DFT results

Cs2IBr in P4/mmm, Te substituting for Br, 1 in 8
functional: r2SCAN+D4
total spin magnetic moment of the cell: 1 Bohr magnetons
highest spin moment of any atom: 0.453 Bohr magnetons

YGaPb intermetallic in #189, (10-10) surface plane, 13.3-Å-thick slab
functional: GGA-PBEsol
avg. NN distance rNN: 2.846 Å
distance between the top and bottom atomic planes of the slab: 11.19 Å
min. internuclear distance: 2.772 Å